[r²SCAN] AgSe3 (space group I4/mmm): heat of formation = 0.05 eV atom⁻¹
[r²SCAN] Pd5Pt4Si4 (space group I4/m): heat of formation = -0.61 eV atom⁻¹
[r²SCAN] ZrTi2C2 (space group R-3m): Zr 4d orbital occupancy per atom = 2.9, Ti 3d orbital occupancy per atom = 2.7, EF-referenced center of mass of the occupied Ti 3d partial DOS = -1.98 eV, C 2p orbital occupancy per atom = 3.3, EF-referenced center of mass of the occupied C 2p partial DOS = -3.12 eV
[r²SCAN] LiInSnO₄ (space group Imma, No. 74): closest Li–O contact distance = 2.03 Å, closest Sn–O contact distance = 2.07 Å, closest In–O contact distance = 2.17 Å